Compound & Symmetry & Case & Functional & Remark & Result \\
\hline
NaGaTe2 & I-42d & - & hybrid DFT (HSE06) & - & theoretical widest gap near the Fermi level 2.343 eV; theoretical gap between filled and empty levels 2.343 eV \\
SrNi4P2 & P42/mnm & (001) surface, 3.5 Å film & vdW-DF-cx & doubtful & density of states within about 0.2 eV of the Fermi level 0.844 states/eV per atom \\
tetragonal scheelite BiVO4 & - & zirconium incorporated on the bismuth sublattice (Zr_{Bi}), 1-in-4 replacement & DFT (r2SCAN) & - & lattice constant a 5.069 Å; lattice constant c 11.34 Å; mean distance from the doped site to its 8 nearest neighbours 2.251 Å; change in volume per atom -4.426 % \\
CdSn5O6 & P1 & Bi substituting for Sn (site 3 of 5), 1 in 15 & HSE06+D3(BJ) & - & theoretical widest gap near the Fermi level 0.656 eV; theoretical gap between filled and empty levels 0.000 eV \\